Computed values

Within RPBE on PBEsol geometries, interstitial Mo at the 1/2⟨111⟩ screw dislocation in Mo (Im-3m) (Burgers vector 1/2⟨111⟩, line along ⟨111⟩, one defect per 8.1 Å of line) (remark: the same calculation in r2SCAN missed its lab check in other metals; may not be converged with the cell's size) is found to have a defect–dislocation interaction energy, with attraction counted as positive of 2.59 eV.